crystal  symmetry  case  method  remark  result  measured
CsNaPtAs2  Cmcm  -  r²SCAN+D3(BJ)  doubtful: it includes the strain energy of another functional's geometry  enthalpy of formation -0.59 eV atom⁻¹  -
InGaAsSb(110) surface  P4mm  16.1 Å thick layer  HISS  doubtful: it includes the strain energy of another functional's geometry  surface energy 0.17 J m-2  -
Ga<sub>4</sub>AlAs<sub>5</sub>(010) surface  Cm  4.0 Å thick layer  HSE06@PBE  -  calculated bandgap energy 2.33 eV  Al0.2Ga0.8As (alloy, F-43m): band gap = 1.76 eV (film, low temperature, -400 mV bias, photocurrent onset)
PbCd<sub>5</sub>S<sub>3</sub>Te<sub>3</sub>  Cm  Vac<sub>Te</sub><sup>0</sup> defect (next to 2 Cd and 2 Pb), supercell size: 36 atoms, reference: pure elements  rMS-RPBEl  doubtful: it includes the strain energy of another functional's geometry  defect formation enthalpy ΔH<sub>f</sub> 0.87 eV  -
In<sub>5</sub>NP<sub>4</sub>  Cm  Vac<sub>P</sub><sup>0</sup> defect (site 3 of 4), 30-atom supercell  DFT-r2SCAN  doubtful: the moment doesn't fit the electron count, so bands are partly filled on this k-mesh  net μ<sub>spin</sub> per cell 0.556 μB; largest single-site spin moment (m<sub>max</sub>) 0.035 μB  -
BiIn<sub>3</sub>Te<sub>6</sub>  P2<sub>1</sub>/m  ultrathin sheet, layer count 2  v2-sregTM  -  ionisation energy 4.54 eV  -
In2Al2P3As  P3m1  Sn substituting for Al (next to 1 As and 3 P), 1 in 8  DFT-r2SCAN  -  unit-cell parameter a 4.087 Å; unit-cell edge length c 13.34 Å; doped-site bond distance d<sub>avg</sub>, averaged over the 4 nearest neighbours 2.640 Å; per-atom volume change ΔV/V<sub>0</sub> 1.844 %  -
ZrNiCu<sub>4</sub>  F-43m  -  r²SCAN-L  doubtful: it includes the strain energy of another functional's geometry  enthalpy of formation -0.15 eV atom⁻¹  -
RbBr<sub>2</sub>Cl(010) surface  Cm  5.1 Å thick layer  DFT-PBEsol  -  ionisation energy 6.58 eV  -
TiRu<sub>4</sub>Al<sub>3</sub>  I4/mmm  Vac<sub>Al</sub><sup>0</sup> defect (site 1 of 2), supercell size: 32 atoms, reference: pure elements  mBEEF  doubtful: it includes the strain energy of another functional's geometry  defect formation enthalpy ΔH<sub>f</sub> 5.66 eV  -
wurtzite ZnTe  P63mc  Fe substituting for Zn, 1 in 18  r²SCAN+rVV10  doubtful: the run may have ended in a false, metastable or unconverged electronic or spin state  energy of substitution 1.51 eV  -
Cu2MoWO7  P-1  -  DFT-PBEsol  doubtful  mean electronic dielectric constant ε<sub>∞</sub> 12.23; orientationally averaged refractive index in the long-wavelength limit 3.498  -
GaAl<sub>4</sub>N<sub>2</sub>P<sub>3</sub>  I-4m2  -  r²SCAN+D3(BJ)  doubtful: the gap is so narrow that the bands may be inverted  m<sub>h</sub>* (harmonic average over directions) 0.324 m₀  -
HfMnPd<sub>6</sub>  P4/mmm  -  WC  -  DOS within ~0.4 eV of E<sub>F</sub> 0.728 states/eV per atom; spin polarization ratio near the Fermi energy 11.70 %; largest single-site spin moment (m<sub>max</sub>) 4.012 μB  -
La2Ir4InGa3  P-4m2  -  PET-OMat-S (machine-learned potential)  -  enthalpy of formation -0.66 eV atom⁻¹  -
Na<sub>2</sub>ScSbS<sub>4</sub>  P2/m  -  DFT-r2SCAN  -  G<sub>VRH</sub> 34.17 GPa; Hill Young's modulus E<sub>H</sub> 84.09 GPa; ν<sub>VRH</sub> 0.230; longitudinal wave speed c<sub>L</sub> in a polycrystal 5.441 km s⁻¹; transverse acoustic velocity v<sub>T</sub> in polycrystalline form 3.220 km s⁻¹; elastic-constant Debye temperature T<sub>D</sub> 382.1 K  -
Fe<sub>2</sub>Ni<sub>5</sub>  R-3m  -  DFT-PBEsol  -  enthalpy of formation 0.00 eV atom⁻¹  -
LuCu<sub>2</sub>Si<sub>2</sub>(100) surface  I4/mmm  3.9 Å thick layer  DFT-HSE06  -  DOS within ~0.2 eV of E<sub>F</sub> 0.191 states/eV per atom  -
Bi<sub>3</sub>TeSe<sub>3</sub>(010) surface  P2<sub>1</sub>/m  6.1 Å thick layer  DFT-PBEsol  -  surface energy 0.39 J m-2  -
Cs<sub>2</sub>CuBrCl<sub>6</sub>(100) surface  I4/mmm  3.7 Å thick layer  DFT-PBEsol  doubtful: the gap is so narrow that the bands may be crossed or inverted  calculated bandgap energy 0.09 eV  -
Sc<sub>4</sub>FeGa  C2/c  -  DFT-PBEsol  -  minimum optical phonon frequency ω<sub>min</sub> at the Γ point (imaginary modes negative) 79.00 cm^-1  -
NbCo<sub>2</sub>  Fd-3m  Mn<sub>Nb</sub> defect, 1 of 8 replaced  DFT-PBEsol  -  unit-cell parameter a 6.622 Å; doped-site bond distance d<sub>avg</sub>, averaged over the 16 nearest neighbours 2.745 Å; per-atom volume change ΔV/V<sub>0</sub> -1.047 %  -
HfGaAl  P4/nmm  (100) surface, 9.6 Å film  DFT-r2SCAN  -  mean distance to the closest neighbouring atom 2.671 Å; separation of the film's two opposite outermost atomic planes 8.123 Å; shortest interatomic distance 2.639 Å  -
Zr<sub>4</sub>WGe<sub>3</sub>  I4/mcm  -  DFT-PBEsol  -  calculated bandgap energy 0.00 eV  -
SrRh2O6  P-31m  (11-20) surface, 5.2 Å film  PBEsol+DMFT  -  largest long-lived d-shell local moment in the paramagnetic state 0.007 μB; largest equal-time local magnetic moment of any d shell 1.367 μB  -
Nb<sub>4</sub>W<sub>5</sub>(100) surface  I4/mmm  19.2 Å thick layer  DFT-PBEsol  -  work function Φ 4.09 eV  -
Au3Sn2Bi  P21/m  (100) surface, 14.4 Å film  DFT-PBEsol  -  work function Φ 4.26 eV  -
TaVPt6  P4/mmm  Hf substituting for V, 1 in 4  N12  -  DOS within ~0.4 eV of E<sub>F</sub> 0.688 states/eV per atom; spin polarization ratio near the Fermi energy 59.06 %; net μ<sub>spin</sub> per cell 7.316 μB; largest single-site spin moment (m<sub>max</sub>) 1.921 μB  -
BaZnSe<sub>2</sub>(101) surface  P4<sub>2</sub>/m  12.8 Å thick layer  DFT-r2SCAN  -  surface energy 0.33 J m-2  -
orthorhombic perovskite lanthanum yttrium oxide(001) surface  -  5.8 Å thick layer  DFT-r2SCAN  -  ionisation energy 5.40 eV  -
TiNb<sub>6</sub>Ga  Amm2  Mo<sub>Ti</sub> defect, 1 of 4 replaced  SevenNet-l3i5 (machine-learned potential)  -  energy of substitution 0.02 eV  -
HfTi<sub>2</sub>SnS<sub>8</sub>  P2/m  O<sub>i</sub><sup>0</sup> defect, 24-atom supercell  rev-vdW-DF2  -  DOS within ~0.4 eV of E<sub>F</sub> 0.237 states/eV per atom  -